Calculated properties

| crystal | functional | interlayer binding energy [meV Å⁻²] | interfacial distance [Å] | interfacial dipole [eV] |
|---|---|---|---|---|
| SnS2 on BiOBr | r2SCAN+rVV10 | 11.6 | 3.41 | 0.0427 |
| vertical HfNI/InSe heterostructure of monolayers | r2SCAN+rVV10 | 13.3 | 3.64 | -0.101 |
| vertical MoₓW₁₋ₓSe₂ (x = 0.25)/WSe₂ heterostructure of monolayers | r2SCAN+rVV10 | 17.5 | 3.55 | 0.0221 |
| vertical PtTe₂/PtS₂ heterostructure of monolayers | r2SCAN+rVV10 | 14.8 | 3.54 | -0.197 |